Simulation summary

compound, space group, system, functional, remark, result
ordered In0.25Al0.75P, "P-43m, No. 215", "In-site Rh, ordered alloy, elemental reference states for all atomic chemical potentials", hybrid DFT (HSE06), a hybrid suits this metal reservoir poorly; not checked against measurements, formation energy with Fermi level in mid gap 1.45 eV; most stable charge with Fermi level in mid gap -1 e; formation energy with Fermi level at valence band top (charge +2) 0.54 eV; formation energy with Fermi level at valence band top (charge +1) 0.69 eV; formation energy with Fermi level at valence band top (charge 0) 1.47 eV; formation energy with Fermi level at valence band top (charge -1) 2.65 eV
"GaAs:Hf (F-43m, N_Hf = 6.9×10²⁰ cm⁻³, 3.12% of Ga sites)", -, "neutral dopants in a periodic supercell, undoped r2SCAN lattice parameters, without SOC", DFT (r2SCAN), "the same calculation in HSE06 missed its lab check; dopant states pin the Fermi level, so the carrier count is an estimate", rise of the absorption edge (undoped host with as many electrons in rigid bands) 0.398 eV; optical effective mass (undoped host with as many electrons in rigid bands) 0.105 m_e; unscreened plasma energy (undoped host with as many electrons in rigid bands) 0.521 eV
"hydroxylated hexagonal La2O3(0001), with 10.0 OH per nm²", -, "surface O atom (bonded to H and 2 La, and to Al of the adsorbate; donating an H bond to O; 0.1 Å above the adsorbate-free surface's top heavy atom) beside the adsorbed product of the step O-AlMe(OiPr)* + H2O → O-Al(OH)(OiPr)* + CH4 (earlier: AlMe2(OiPr) monomer binds at O-H and loses Me as CH4), coverage 0.83 per nm²", HSE06 ΔSCF on r2SCAN+rVV10 geometries, "its lab check passed, but had no case like this; one of several forms of this termination; the surface is metastable, as it has a lower form; the substrate's O line converged slowly; the product may have lower forms; a little less sure, as it converged slowly", core-level O 1s binding-energy shift (relative to the substrate's own line) 3.26 eV
Br-terminated Si(111) (one Br per surface Si atom), -, "etch step (*Si)3SiBr + HF(g) → (*Si)2SiBrF + *SiH (HF breaking the Si-Si back bond), simulation cell of 1.15 nm²", HSE06-D3(BJ)//r2SCAN+rVV10, not checked against measurements; other bonds change too; the product probably lies well above its usual form, reaction energy (from the separated reactants to the product) 0.94 eV
α-cristobalite SiO2(101) surface with 4.9 single silanol groups per nm², -, "C atom (in a molecule with no bond to the surface; bonded to N and 3 C; one of 2 alike) of intact adsorbed W(NtBu)2(NMe2)2, adsorbed at an areal density of 0.61/nm²", r2SCAN+rVV10, -, bond length C-N 1.45 Å; bond length C-C 1.53 Å; height above the adsorbate-free surface's top heavy atom 2.7 Å
CH3C(C)NH2* → CH2C(C)NH2* + H* on Co/Si-terminated CoSi2(110), -, -, rev-vdW-DF2, "this method missed its lab check; the barrier may be too low, as DFT didn't follow the whole path", activation barrier from the adsorbed reactant 1.12 eV
amorphous In-Ga oxide (In:Ga = 1:1), -, "Ga atom (bonded to 4 O; to 5 O without the defect; 2.23 Å from the defect) at an O vacancy (charge +2; the missing O was bonded to 1 In and 3 Ga; nearest metals Ga at 2.2 Å, Ga at 2.3 Å, Ga at 2.3 Å, In at 2.7 Å and Ga at 3.0 Å)", DFT (r2SCAN), "not checked against measurements; a learned potential made the glass; without the cell's charged background, about 0.2 eV higher per unit of positive charge; with the core hole its sign may differ", initial-state Ga 1s binding-energy shift (relative to its element's mean in the defect-free film) 0.51 eV; initial-state Ga 1s binding-energy shift (relative to the same atom without the defect) 0.48 eV
amorphous In-Ga oxide (In:Ga = 3:1), -, "O atom (bonded to 2 In and 1 Ga; 2.82 Å from the defect) at interstitial H (charge -1; as H on metal; nearest metals Ga at 1.6 Å, In at 2.3 Å, In at 3.0 Å, Ga at 3.4 Å and In at 3.5 Å)", DFT (r2SCAN), such values missed their lab check; a learned potential made the glass; usually not the lowest form at this charge; includes a lasting rearrangement of the glass, quadrupole coupling C_Q of ¹⁷O 5.15 MHz; field-gradient asymmetry η 0.50